SnZrSiO6 (space group P-31c)
functional: r2SCAN+rVV10
enthalpy of formation: -2.7 eV/atom

HgCuPu (space group P4/mmm)
functional: r2SCAN
enthalpy of formation: -0.1 eV/atom